DFT results

Formula	Symmetry	Case	Theory	Work function Φ [eV]
Ti5CuBi3	P63/mcm	(11-20) surface	DFT (r2SCAN)	4.0
scandium platinum germanide (Sc₂PtGe)	P2₁/m	(001) surface plane	DFT (r2SCAN)	2.8
Hf2Ti3C4	C2/m	(31-2) surface	DFT (r2SCAN)	3.6
In₆Pb intermetallic	R3̄	(145̄0) surface plane	DFT (r2SCAN)	3.8
(101̄2) GeNTi₂ surface	P6₃/mmc	-	DFT (r2SCAN)	3.6
zirconium tantalum carbide (Zr₂Ta₂C₃)	R3̄m	(101̄7) surface plane	DFT (r2SCAN)	4.0
Y₅Ga₃ intermetallic	P6₃/mcm	(213̄2) surface plane	DFT (r2SCAN)	3.3
samarium dysprosium germanide (Sm₂Dy₃Ge₄)	P2₁/c	(010) surface plane	DFT (r2SCAN)	2.6